DFT results

## the reaction MoH2Cp2* + O* → MoH2(cyclo[CCHCHCHCH])(Cp)* + OH* on Mo(111)
r2SCAN+rVV10//rev-vdW-DF2 results
remark: the same calculation in rev-vdW-DF2 missed its lab check
barrier height from the separately adsorbed reactants: 0.81 eV

## *Ta(CH₃)₃Cl + *AlH(CH₃)₂Cl → *TaH(CH₃)₃Cl + *Al(CH₃)₂Cl on Al-terminated Al₃Ta(110)
RPBE//rev-vdW-DF2 results
barrier height from the separately adsorbed reactants: 1.34 eV

## reaction of adsorbed HI with adsorbed O to give adsorbed OH and adsorbed I on the Si-terminated (111) surface of NiSi₂
rev-vdW-DF2 results
remark: this method missed its lab check; the path may rise further; only an estimate, as no saddle converged
barrier height from the separately adsorbed reactants: 0.08 eV

## reaction Mo(OH)* + H* → Mo* + H2O* on Mo/N-terminated β-Mo2N(001)
rev-vdW-DF2 results
remark: this method missed its lab check; the saddle is only one stage's, and another may be higher; a much lower path may exist; DFT didn't follow the whole path
barrier height from the separately adsorbed reactants: 2.01 eV

## cyclo[C(C(C)(CH₃))CHCHC(CO)CHCH]* + O* → cyclo[C(C(C)(CH₂))CHCHC(CO)CHCH]* + OH* on Ru(101̄1)
rev-vdW-DF2 results
remark: this method missed its lab check
barrier height from the separately adsorbed reactants: 1.21 eV

## the reaction Ir(cod)(Cp)* + H* → Ir(cod)* + CpH* on Ir(211), cod: 1,5-cyclooctadiene
rev-vdW-DF2 results
remark: this method missed its lab check; the path may rise further; only an estimate, as no saddle converged
barrier height from the separately adsorbed reactants: 1.10 eV

## reaction Mo((CH3)3CN)2(N(CH3)2)2* + H* → Mo((CH3)3CN)2(N(CH3)2)* + HN(CH3)2* on Si-terminated Mo3Si(110)
r2SCAN+rVV10//rev-vdW-DF2 results
remark: the same calculation in rev-vdW-DF2 missed its lab check; a lower path, on which other bonds change too, may exist
barrier height from the separately adsorbed reactants: 1.25 eV

## *Al(CH₃)₃ + *TiBr₄ → *Al(CH₃)₃Br + *TiBr₃ on Al-terminated Al₃Ti(110)
r2SCAN+rVV10//rev-vdW-DF2 results
remark: the same calculation in rev-vdW-DF2 missed its lab check; may include the slab's own magnetism; the program warned about an electronic state
barrier height from the separately adsorbed reactants: 1.27 eV

## reaction Rh(Cp)* + O* → Rh* + cyclo[CH(O)CHCHCHCH]* on Rh(111)
RPBE//rev-vdW-DF2 results
remark: the saddle is only one stage's, and another may be higher; DFT didn't follow the whole path
barrier height from the separately adsorbed reactants: 2.73 eV

## the reaction Co(iPr-amd)2* + H* → Co(iPr-amd)* + HiPr-amd* on Co(0001), HiPr-amd: N,N'-diisopropylacetamidine, iPr-amd: N,N'-diisopropylacetamidinate
optB88-vdW//rev-vdW-DF2 results
remark: the same calculation in rev-vdW-DF2 missed its lab check; the saddle is only one stage's, and another may be higher; the barrier may be far too high, as the path may not begin at the reactant's lowest pose; DFT didn't follow the whole path
barrier height from the separately adsorbed reactants: 2.37 eV

## Langmuir–Hinshelwood reaction between NH₃* and I* giving NH₂* and HI* on Si-terminated TiSi(210) (axis convention b < c < a)
r2SCAN+rVV10//rev-vdW-DF2 results
remark: the same calculation in rev-vdW-DF2 missed its lab check; a lower minimum lies just before the saddle
barrier height from the separately adsorbed reactants: 1.84 eV

## the reaction SiF* + H* → HF* + Si* on Co/Si-terminated CoSi(100)
rev-vdW-DF2 results
remark: this method missed its lab check
barrier height from the separately adsorbed reactants: 1.51 eV

## WBr₅ + Al → WBr₄ + AlBr reaction with all species adsorbed on W(110)
r2SCAN+rVV10//rev-vdW-DF2 results
remark: the same calculation in rev-vdW-DF2 missed its lab check; the saddle has no imaginary mode on a rigid slab; close to its periodic image, so may depend on the cell's size; a lower minimum lies just before the saddle; further bonds break past the saddle; the top lies below the separated reactants or products
barrier height from the separately adsorbed reactants: -0.13 eV

## the reaction H2* + I* → HI* + H* on Al-terminated γ-TiAl(110)
rev-vdW-DF2 results
remark: this method missed its lab check; probably too high; only an estimate, as no saddle converged
barrier height from the separately adsorbed reactants: 1.57 eV

## *RuCl₄ + *AlCl₂ → *AlCl₃ + *RuCl₃ on Al-terminated RuAl(100)
RPBE//rev-vdW-DF2 results
remark: the saddle is only one stage's, and another may be higher; DFT didn't follow the whole path
barrier height from the separately adsorbed reactants: 0.51 eV

## the reaction WCl6* + Si* → WCl5* + SiCl* on Si-terminated tetragonal WSi2(112)
rev-vdW-DF2 results
remark: this method missed its lab check
barrier height from the separately adsorbed reactants: 0.76 eV

## Pt(CH₃) + O → Pt(CH₂) + OH reaction with all species adsorbed on Pt(111)
rev-vdW-DF2 results
remark: this method missed its lab check
barrier height from the separately adsorbed reactants: 1.49 eV

## reaction RhF6* + Si* → RhF5* + SiF* on Si-terminated MnP-type RhSi(011) (axes b < a < c)
rev-vdW-DF2 results
remark: this method missed its lab check; the path may rise further; a lower minimum lies just before the saddle; only an estimate, as no saddle converged; the top lies below the separated reactants or products
barrier height from the separately adsorbed reactants: -0.02 eV

## reaction Sc(MeCp)* + H* → Sc* + MeCpH* on Al/Sc-terminated Al3Sc(111), MeCpH: 1-methylcyclopentadiene
r2SCAN+rVV10//rev-vdW-DF2 results
remark: the same calculation in rev-vdW-DF2 missed its lab check; only an estimate, as no saddle converged
barrier height from the separately adsorbed reactants: 2.94 eV

## reaction MoCl* + H* → Mo* + HCl* on Mo/Si-terminated tetragonal MoSi2(110)
RPBE//rev-vdW-DF2 results
remark: a lower minimum lies just before the saddle
barrier height from the separately adsorbed reactants: 2.07 eV

## the reaction Al(CH3)2Cl* + CuI* → Al(CH3)2ClI* + Cu* on Al-terminated θ-CuAl2(001)
r2SCAN+rVV10//rev-vdW-DF2 results
remark: the same calculation in rev-vdW-DF2 missed its lab check; only an estimate, as no saddle converged
barrier height from the separately adsorbed reactants: 0.69 eV

## the reaction SiH4* + Cl* → SiH3* + HCl* on Ni/Si-terminated NiSi(010) (axes b < a < c)
RPBE//rev-vdW-DF2 results
barrier height from the separately adsorbed reactants: 1.20 eV

## the reaction NH3* + I* → NH2* + HI* on Si-terminated CoSi2(111)
RPBE//rev-vdW-DF2 results
barrier height from the separately adsorbed reactants: 1.44 eV

## surface step NiCl₂* + H* → NiCl* + HCl* on the Al/Ni-terminated (110) face of NiAl
r2SCAN+rVV10//rev-vdW-DF2 results
remark: the same calculation in rev-vdW-DF2 missed its lab check
barrier height from the separately adsorbed reactants: 1.71 eV

## CHCHCHCHCH + O → CHCHCCHCH + OH reaction with all species adsorbed on Ni(111)
r2SCAN+rVV10//rev-vdW-DF2 results
remark: the same calculation in rev-vdW-DF2 missed its lab check
barrier height from the separately adsorbed reactants: 1.03 eV

## the reaction Ti(N(CH3)2)(NH2)(Cp)* + H* → Ti(NH2)(Cp)* + HN(CH3)2* on N/Ti-terminated TiN(100)
r2SCAN+rVV10//rev-vdW-DF2 results
remark: the same calculation in rev-vdW-DF2 missed its lab check; the saddle is only one stage's, and another may be higher; DFT didn't follow the whole path
barrier height from the separately adsorbed reactants: 1.53 eV

## reaction Ir(EtCp)* + H* → Ir* + EtCpH* on Si-terminated IrSi(011) (axes b < a < c), EtCpH: 1-ethylcyclopentadiene
r2SCAN+rVV10//rev-vdW-DF2 results
remark: the same calculation in rev-vdW-DF2 missed its lab check; the saddle is only one stage's, and another may be higher; a much lower path may exist; DFT didn't follow the whole path
barrier height from the separately adsorbed reactants: 2.86 eV

## the reaction TiF4* + SiH3* → TiF3* + SiH3F* on Si-terminated C54-TiSi2(111)
optB88-vdW//rev-vdW-DF2 results
remark: the same calculation in rev-vdW-DF2 missed its lab check; only an estimate, as no saddle converged
barrier height from the separately adsorbed reactants: 0.44 eV

## reaction Ta(N(CH3)2)2N* + H* → Ta(N(CH3)2)N* + HN(CH3)2* on N-terminated ε-TaN(10-11)
r2SCAN+rVV10//rev-vdW-DF2 results
remark: the same calculation in rev-vdW-DF2 missed its lab check; the saddle is only one stage's, and another may be higher; DFT didn't follow the whole path
barrier height from the separately adsorbed reactants: 2.39 eV